Calculations on Ba3Si6O12N2 (space group P-3) with hybrid DFT (HSE06) yield an E_f of -2.8 eV per atom.